{"formula": "(100) Ag2Pt5Mg surface", "sg": "I4/mmm", "case": "film thickness 5.9 Å", "xc": "DFT-HSE06", "density of states within about 0.2 eV of the Fermi level [states/eV per atom]": 0.489}
{"formula": "(101) Ni2PdCo3 surface", "sg": "P4/mmm", "case": "film thickness 4.9 Å", "xc": "DFT-PBEsol", "density of states within about 0.2 eV of the Fermi level [states/eV per atom]": 1.264, "spin polarisation near the Fermi level [%]": -74.62, "largest spin moment on one atom [μB]": 1.913}
{"formula": "Ni2Co5", "case": "film, in (001) orientation,, film thickness ~11 Å, {210}-oriented with respect to the parent cubic axes, Fe in place of the outermost Co", "xc": "DFT-HSE06", "remark": "doubtful: the run may have ended in a false, metastable or unconverged electronic or spin state", "density of states within about 0.2 eV of the Fermi level [states/eV per atom]": 0.216, "spin polarisation near the Fermi level [%]": -11.05, "largest spin moment on one atom [μB]": 3.449}
{"formula": "(010) MoTaSi surface", "sg": "Ima2", "case": "film thickness 6.0 Å", "xc": "r2SCAN+SOC", "density of states within about 0.2 eV of the Fermi level [states/eV per atom]": 0.727}
{"formula": "Ni4Au2Si7", "sg": "C2/m", "case": "(001) surface, 7.5 Å film", "xc": "DFT-PBEsol", "density of states within about 0.2 eV of the Fermi level [states/eV per atom]": 0.467}
{"formula": "Y2ZrIr3", "sg": "P63/mmc", "case": "(10-10) surface, 9.8 Å film", "xc": "r2SCAN+SOC", "density of states within about 0.2 eV of the Fermi level [states/eV per atom]": 0.648}
{"formula": "(110) Ga2Pt4Ca3 surface", "sg": "C2/m", "case": "film thickness 7.8 Å", "xc": "HSEsol", "remark": "doubtful", "density of states within about 0.2 eV of the Fermi level [states/eV per atom]": 0.353}
{"formula": "(110) PdCoTi2 surface", "sg": "P4/mmm", "case": "film thickness 7.9 Å", "xc": "DFT-r2SCAN", "remark": "doubtful", "density of states within about 0.2 eV of the Fermi level [states/eV per atom]": 0.823, "spin polarisation near the Fermi level [%]": 13.18, "largest spin moment on one atom [μB]": 1.437}
{"formula": "Al2PdLa2", "sg": "C2/m", "xc": "DFT-r2SCAN", "density of states within about 0.2 eV of the Fermi level [states/eV per atom]": 0.744}
{"formula": "CuNpPO", "sg": "P4/nmm", "xc": "DFT-PBEsol", "density of states within about 0.2 eV of the Fermi level [states/eV per atom]": 1.369, "spin polarisation near the Fermi level [%]": 95.02, "largest spin moment on one atom [μB]": 2.684}
{"formula": "AgAl", "sg": "P4/mmm", "case": "(100) surface, 7.1 Å film", "xc": "DFT-r2SCAN", "remark": "doubtful", "density of states within about 0.2 eV of the Fermi level [states/eV per atom]": 0.337}
{"formula": "CoLaC2", "sg": "Amm2", "xc": "DFT-HSE06", "density of states within about 0.2 eV of the Fermi level [states/eV per atom]": 0.093}
{"formula": "Y3Co2Zn", "sg": "P4/mmm", "xc": "DFT-r2SCAN", "density of states within about 0.2 eV of the Fermi level [states/eV per atom]": 0.591, "spin polarisation near the Fermi level [%]": 7.45, "largest spin moment on one atom [μB]": 1.308}
{"formula": "MgRh3In2", "sg": "P4/mmm", "xc": "DFT-HSE06", "density of states within about 0.2 eV of the Fermi level [states/eV per atom]": 0.155}
{"formula": "(001) Al12Cr surface", "sg": "Im-3", "case": "film thickness 3.7 Å", "xc": "DFT-PBEsol", "density of states within about 0.2 eV of the Fermi level [states/eV per atom]": 0.619, "spin polarisation near the Fermi level [%]": -24.46, "largest spin moment on one atom [μB]": 2.550}
{"formula": "Ta8Mo", "sg": "I4/mmm", "case": "(110) surface, 13.9 Å film", "xc": "DFT-r2SCAN", "density of states within about 0.2 eV of the Fermi level [states/eV per atom]": 1.179}
{"formula": "(100) MoW2 surface", "sg": "I4/mmm", "case": "film thickness 11.0 Å", "xc": "DFT-PBEsol", "density of states within about 0.2 eV of the Fermi level [states/eV per atom]": 0.924}
{"formula": "(110) NbTaSi surface", "sg": "Fmmm", "case": "film thickness 6.6 Å", "xc": "DFT-r2SCAN", "density of states within about 0.2 eV of the Fermi level [states/eV per atom]": 0.732}
{"formula": "LiVTiSe4", "sg": "Cm", "xc": "DFT-PBEsol", "density of states within about 0.2 eV of the Fermi level [states/eV per atom]": 0.508, "spin polarisation near the Fermi level [%]": 39.98, "shear modulus (Hill average) [GPa]": 25.72, "Young's modulus (Hill average) [GPa]": 63.13, "largest spin moment on one atom [μB]": 1.381, "Poisson's ratio (Hill average)": 0.227}
{"formula": "Pd2In3", "case": "(100) film, about 11 Å thick, with Tl for the outermost In", "xc": "DFT-HSE06", "density of states within about 0.2 eV of the Fermi level [states/eV per atom]": 0.286}
{"formula": "(110) FeMnTa2 surface", "sg": "Fm-3m", "case": "film thickness 4.3 Å", "xc": "LDA (VWN)", "density of states within about 0.2 eV of the Fermi level [states/eV per atom]": 1.342, "spin polarisation near the Fermi level [%]": -32.71, "largest spin moment on one atom [μB]": 0.941}
{"formula": "(110) Al5CoTaTi3 surface", "sg": "P4mm", "case": "film thickness 5.9 Å", "xc": "r2SCAN+rVV10", "remark": "doubtful: the cells may be in different spin or electronic states, so their differences needn't come from the stated change", "density of states within about 0.2 eV of the Fermi level [states/eV per atom]": 0.870}
{"formula": "(010) RhScGe surface", "sg": "Pnma", "case": "film thickness 4.1 Å", "xc": "EV93", "density of states within about 0.2 eV of the Fermi level [states/eV per atom]": 0.822}
{"formula": "(100) PdY2Ge surface", "sg": "P21/m", "case": "film thickness 10.8 Å", "xc": "DFT-HSE06", "density of states within about 0.2 eV of the Fermi level [states/eV per atom]": 0.159}
{"formula": "(11-20) AuNiPd2 surface", "sg": "R-3m", "case": "film thickness 6.9 Å", "xc": "HSE12s", "density of states within about 0.2 eV of the Fermi level [states/eV per atom]": 0.261, "spin polarisation near the Fermi level [%]": 2.13, "largest spin moment on one atom [μB]": 1.627}
{"formula": "(11-20) AlNiPdHf surface", "sg": "P-3m1", "case": "film thickness 10.4 Å", "xc": "DFT-PBEsol", "density of states within about 0.2 eV of the Fermi level [states/eV per atom]": 0.650}
{"formula": "Pt2TaSSe5", "sg": "Cm", "case": "two-dimensional crystal, thickness of 2 layers", "xc": "rVV10", "density of states within about 0.2 eV of the Fermi level [states/eV per atom]": 0.547}
{"formula": "(100) Sn2Au3Pd2 surface", "sg": "C2/m", "case": "film thickness 4.6 Å", "xc": "r2SCAN+SOC", "density of states within about 0.2 eV of the Fermi level [states/eV per atom]": 0.524}
{"formula": "ordered MnAs0.5Sb0.5", "sg": "P-6m2", "xc": "v2-sregTM", "density of states within about 0.2 eV of the Fermi level [states/eV per atom]": 0.543, "mean Fermi velocity [10⁵ m/s]": 4.649, "spin polarisation near the Fermi level [%]": -5.05, "largest spin moment on one atom [μB]": 3.541}
{"formula": "VTiGe", "sg": "P4/nmm", "xc": "DFT-PBEsol", "density of states within about 0.2 eV of the Fermi level [states/eV per atom]": 0.572}
{"formula": "Pd4Sc3Mg2", "sg": "P-3m1", "xc": "rev-vdW-DF2", "density of states within about 0.2 eV of the Fermi level [states/eV per atom]": 0.748}
{"formula": "Hf3RhPd2Al3", "sg": "P-62m", "case": "(10-10) surface, 18.6 Å film", "xc": "mBEEF", "density of states within about 0.2 eV of the Fermi level [states/eV per atom]": 0.628}